First-principles data

We ran DFT (LDA) on RP-phase Sr5Sn4O13 (at zero stress) (remark: not checked against measurements) and found that its reaction energy from 4 perovskite SrSnO3 and 1 rock-salt SrO is -94.9 meV per formula unit.